First-principles data

α-CaF2, tungsten at the calcium position by DFT-r2SCAN (remark: the spin is unsure) -> local magnetic moment on the W atom in charge state +2, within its PAW sphere 1.82 Bohr magnetons, local magnetic moment on the W atom in charge state +1, within its PAW sphere 2.69 Bohr magnetons
perovskite SrTiO3 with 3 Ba for Sr in 4 formula units, lowest arrangement found, (111) film at +2% biaxial strain, space group Pm, pseudocubic axes a ≤ b ≤ c, single domain at 0 K and fixed strain by r2SCAN+rVV10 with PBEsol's Born charges and ε∞ (remark: this method missed its lab check; for one orientation of the dopants; the cell is polar, so this may be a frozen ferroelectric's response; omits the quantum motion that keeps real SrTiO3 non-polar) -> lowest principal static dielectric constant 25.4, second-largest eigenvalue of the total (electronic + ionic) dielectric tensor 45.4, largest eigenvalue of the static dielectric tensor 56.4